DFT results

low-density amorphous structure of InGaZnO₄ at 5.53 grams per cubic centimetre, O atom (bonded to 3 Ga at 1.85 to 1.93 Å), pristine structure from quench run 3 by HSE06 on r2SCAN geometries (remark: such values missed their lab check; a learned potential made the glass) → nuclear quadrupole coupling constant C_Q of ¹⁷O 6.18 MHz